{"formula": "H-decorated N vacancy close to the interface of Si3N4 on Si(001)", "case": "3.7 Å into the a-Si3N4 from interface 1", "xc": "DFT-r2SCAN", "remark": "one site in one model; not checked against measurements", "EB for H relative to H_i 4.3 Å into a-Si3N4 (EF at Si VBM, EB > 0 bound) [eV]": 0.32, "energy gained by binding H, relative to interstitial H 4.3 Å into a-Si3N4, for EF at the centre of the Si gap [eV]": 0.86, "H binding energy, EF at the bottom of the Si conduction band, reference interstitial H 4.3 Å into amorphous Si3N4, positive when bound [eV]": 0.99}